Calculated properties

Crystal & Space group & Theory & Result \\
\hline
Sb4Te3Se3 & Cm & diffusion Monte Carlo on cohesion (with LDA's fixed nodes) & E_coh (DMC) 2.791 eV per atom \\
RbLiCdO2 & C2/m & AFQMC on the volume (with the RPA's size correction) & B_AFQMC 55.2 GPa; V0 (AFQMC) 16.13 Å³/atom; AFQMC volume correction -0.6 % \\
CuTi5S10 & P-1 & r²SCAN & compression modulus 57 GPa \\
OsBr2F2 & Cmmm, #65 & r²SCAN+rVV10 & modulus of rigidity 17 GPa; Young's modulus of elasticity 41 GPa \\